Formula  Space group  System  Functional  Remark  Result
L12 Ni<sub>3</sub>Co  Pm-3m  +0.8% (001) biaxial strain  r2SCAN  doubtful: the cells may be in different spin or electronic states, so their differences needn't come from the stated change  density 9.212 g/cm³; mean distance to the nearest neighbour 2.455 Å; shortest distance from Co to its first shell of neighbours 2.455 Å; strain normal to the (001) plane -1.772 %
WRh2Cu  Fmmm  -  r2SCAN  -  lattice constant a 5.490 Å; lattice constant b 5.491 Å; lattice constant c 7.237 Å; density 13.80 g/cm³; mean distance to the nearest neighbour 2.654 Å; mean distance from W to its 12 nearest neighbours 2.684 Å
Ge2SeTe  R3m  -1.5% uniaxial strain along [1-100]  rVV10  -  lowest optical phonon at the zone centre (negative if imaginary) 44.06 cm⁻¹
cubic MnCoNiMg  F-43m  -  MS-PBEl  -  magnetic moment 1.2 μB per atom